First-principles data

formula  space group  functional  remark  energy of mixing from Zn2As2O7 and Cd2As2O7 in the C2/c structure [meV/atom]
ZnCd$_{3}$As$_{4}$O$_{14}$  C2  HISS+SOC  doubtful: the cell and its end members may not have kept one structure  6.110
ZnCdAs$_{2}$O$_{7}$  Cc  PBEsol+U  doubtful: it includes the strain energy of another functional's geometry  13.95